According to r²SCAN+rVV10, one HCl molecule on a substrate-free single-layer h-BN nanosheet with a triangular N-centered tetravacancy lined by 6 O atoms in place of the original rim atoms (at the transition state for passing through) has a distance of its centre of mass from the sheet's mid-plane of 0.05 Å, a lateral distance of its centre of mass from the defect's centre of 0.11 Å, an acute angle between the line from the molecule's Cl to its H and the sheet's normal of 64 degrees, a Bader charge of the molecule of -0.01 e, a shortest distance from the molecule's H to the sheet's O of 1.79 Å and a shortest distance from the molecule's Cl to the sheet's O of 2.62 Å.